manganese cobalt phosphide Mn3CoP4 (Pm) by DFT (PBEsol) -> DOS near E_F (about ±0.4 eV) 0.789 states/eV per atom, degree of spin polarisation around E_F -10.94 %, max. atomic spin moment m_s 0.361 Bohr magnetons
Pb2CdSeTe2(100) surface (C2/m), d_slab = 13.0 Å by DFT (PBEsol) -> E_vac − E_CBM 3.91 eV
TiNb2Al2 intermetallic (P4/mbm), Mo(Ti), substituted fraction x = 1/6 by DFT (PBEsol) -> DOS near E_F (about ±0.4 eV) 0.692 states/eV per atom
Sr2MnTe2F2 (P-4m2) by r2SCAN meta-GGA -> calculated largest energy gap near the Fermi level 1.955 eV, calculated HOMO-LUMO gap 1.955 eV